First-principles data

SiGe [R-3m] (-1% biaxial strain in the (0001) plane) was studied in PET-MAD-S 1.6 (machine-learned potential), where its energy relative to the unstrained cell equals 2.428 meV/atom and its mean in-plane stress, positive in tension equals -1.849 GPa.
CdSTe4 [Pmn21] was studied in SevenNet-0 (machine-learned potential) (remark: doubtful: it relaxed to a cell whose proportions differ from the given one's by over 8%), where its formation energy equals -0.08 eV/atom.